With GGA-PBEsol, we obtain for a neutral Cu interstitial in Rb2PtI6 in Fm-3m (36-atom cell) a largest shift of a host atom of 0.091 Å.
With GGA-PBEsol, we obtain for neutral interstitial H in MoN in P63/mmc, no. 194 (32 atoms per supercell) a largest shift of a host atom of 0.079 Å.
With r²SCAN, we obtain for a neutral Ge self-interstitial in ordered Sn0.25Si0.25Ge0.5 in Pmn21, no. 31 (32 atoms per supercell) a largest shift of a host atom of 0.204 Å.
With r²SCAN, we obtain for a neutral Cu interstitial in Ag10SbPS8 in Cm (40-atom cell) a largest shift of a host atom of 0.424 Å.
Calculations on a neutral H interstitial in AlGaN2 in P3m1 (36-atom cell) with DFT-LDA yield a largest shift of a host atom of 0.509 Å.
With r²SCAN, we obtain for a neutral Cd self-interstitial in ordered Cd0.75Mg0.25S0.5Se0.5 in Cmm2, no. 35 (32 atoms per supercell) a largest shift of a host atom of 0.384 Å.
Calculations on neutral interstitial H in GeC7 in P-43m, no. 215 (64 atoms per supercell) with GGA-PBE yield a largest shift of a host atom of 0.466 Å.
Calculations on a neutral Sr vacancy (site 2 of 2) in Sr3ZrTi2O9 in P-3m1 (30-atom cell) with DFT-LDA yield a largest shift of a host atom of 0.115 Å.
Calculations on a neutral O interstitial in TiO2 in Imma (under +3% of biaxial strain in the (100) plane, 30-atom cell) with GGA-PBEsol yield a largest shift of a host atom of 0.697 Å.
Calculations on a neutral vacant O site (next to 1 Ti) in ordered Hf0.5Zr0.25Ti0.25O2 in Pm, no. 6 (24 atoms per supercell) with GGA-PBEsol yield a largest shift of a host atom of 0.173 Å.
Calculations on a neutral S self-interstitial in ordered MnS0.5Se0.5 in R-3m, no. 166 (28 atoms per supercell) with GGA-PBEsol yield a largest shift of a host atom of 0.988 Å.
Calculations on a neutral Li interstitial in Sn2Si4C5Ge in Pm (24-atom cell) with r²SCAN yield a largest shift of a host atom of 0.246 Å.
With GGA-PBEsol, we obtain for neutral interstitial N in NiSi2 in Fm-3m, no. 225 (24 atoms per supercell) a largest shift of a host atom of 0.323 Å.
With r²SCAN, we obtain for a neutral N self-interstitial in ordered Zr0.5Ti0.5N in P3m1, no. 156 (36 atoms per supercell) a largest shift of a host atom of 0.651 Å.
Calculations on a neutral H interstitial in L-SbOF in Pnma (24-atom cell) with PBE+D3(BJ) yield a largest shift of a host atom of 1.329 Å.
With GGA-PBE, we obtain for a neutral O self-interstitial in Al4SiO8 in C2/m, no. 12 (26 atoms per supercell) a largest shift of a host atom of 0.794 Å.